Computed values

crystal; space group; functional; result
LaAu3In; Cmcm, no. 63; DFT-r2SCAN; "elastic constant C44 7.0 GPa; elastic constant C55 26.3 GPa; elastic constant C66 2.9 GPa"
Sr3ZnCoO6; C2/c; r2SCAN+U; "elastic constant C11 207 GPa; elastic constant C12 66.7 GPa; elastic constant C13 116 GPa; elastic constant C22 222 GPa; elastic constant C23 80.6 GPa; elastic constant C33 177 GPa"